Calculated properties

According to DFT (PBEsol), lead hafnium sulfide (PbHfS₃) (R3̄) has a strong-absorption onset (α = 10 μm⁻¹) of 1.955 eV, a 589 nm reflectivity of 40.78 %, an index of refraction n for 589 nm light of 4.377, a 589 nm extinction coefficient of 0.808, an index of refraction n for 193 nm light of 1.876 and a 193 nm extinction coefficient of 1.666.
As measured, TeO2 (P41212) has a refractive index of 2.27 (at 633 nm). At the DFT (PBEsol) level, alpha-TeO₂ shows a strong-absorption onset (α = 10 μm⁻¹) of 3.052 eV, a 589 nm reflectivity of 22.34 %, an index of refraction n for 589 nm light of 2.793, a 589 nm extinction coefficient of 0.000, an index of refraction n for 193 nm light of 2.042 and a 193 nm extinction coefficient of 1.532.
At the AK13 level, PbGe₂SSe₂ (Imm2) (at a pressure of 2 GPa) shows a strong-absorption onset (α = 10 μm⁻¹) of 1.496 eV, a 589 nm reflectivity of 47.65 %, an index of refraction n for 589 nm light of 4.817, a 589 nm extinction coefficient of 1.724, an index of refraction n for 193 nm light of 0.892 and a 193 nm extinction coefficient of 1.861.
According to DFT (PBEsol), Na₂ScBiSe₂S₂ (P2/m) has a strong-absorption onset (α = 10 μm⁻¹) of 2.265 eV, a 589 nm reflectivity of 34.93 %, an index of refraction n for 589 nm light of 3.884, a 589 nm extinction coefficient of 0.153, an index of refraction n for 193 nm light of 1.099 and a 193 nm extinction coefficient of 1.457.
At the DFT (PBEsol) level, ordered Li₄Sn₀.₅Ge₀.₅O₄ (Amm2) shows a strong-absorption onset (α = 10 μm⁻¹) of 3.927 eV, a 589 nm reflectivity of 9.548 %, an index of refraction n for 589 nm light of 1.894, a 589 nm extinction coefficient of 0.000, an index of refraction n for 193 nm light of 2.143 and a 193 nm extinction coefficient of 0.491.
According to SOGGA, potassium ruthenium fluoride (KRuF₆) (R3̄) has a strong-absorption onset (α = 10 μm⁻¹) of 3.328 eV, a 589 nm reflectivity of 10.24 %, an index of refraction n for 589 nm light of 1.941, a 589 nm extinction coefficient of 0.000, an index of refraction n for 193 nm light of 2.270 and a 193 nm extinction coefficient of 0.518.
At the DFT (PBEsol) level, Li3BiO4 (I-43m) shows a strong-absorption onset (α = 10 μm⁻¹) of 1.921 eV, a 589 nm reflectivity of 17.94 %, an index of refraction n for 589 nm light of 2.347, a 589 nm extinction coefficient of 0.488, an index of refraction n for 193 nm light of 2.138 and a 193 nm extinction coefficient of 1.473.
In experiments on unstrained CuAlS2 (chalcopyrite, I-42d), the refractive index is 2.4. According to DFT (PBEsol), chalcopyrite CuAlS₂ (I4̄2d) (biaxial ε∥ = -2%, (110) plane) has a strong-absorption onset (α = 10 μm⁻¹) of 2.987 eV, a 589 nm reflectivity of 25.03 %, an index of refraction n for 589 nm light of 3.001, a 589 nm extinction coefficient of 0.070, an index of refraction n for 193 nm light of 3.042 and a 193 nm extinction coefficient of 1.557.